DFT results

non-crystalline Ga-Zn oxide of metal composition Ga:Zn = 2:1, O atom (bonded to 3 Ga; 2.82 Å from the defect) at an O vacancy with one H 3.4 Å away (charge +1; as H on metal; the missing O was bonded to 2 Ga and 1 Zn; the metals nearest to the vacant site are Ga at 1.7 Å, Ga at 2.0 Å, Zn at 2.1 Å, Ga at 3.3 Å and Zn at 3.4 Å) by HSE06 on r2SCAN geometries (remark: such values missed their lab check; a learned potential made the glass) => quadrupole coupling C_Q of ¹⁷O 5.59 MHz